{"formula": "chalcopyrite CuAlSe2", "case": "tellurium dopant on an aluminum site (TeAl), site fraction 1/8", "xc": "HSE06 hybrid DFT", "remark": "doubtful: it includes the strain energy of another functional's geometry", "substitution energy [eV]": 4.47}
{"formula": "RuIr3", "sg": "P6_3/mmc", "case": "nickel dopant on an iridium site (NiIr), site fraction 1/18", "xc": "TM", "remark": "doubtful: it includes the strain energy of another functional's geometry", "substitution energy [eV]": 0.17}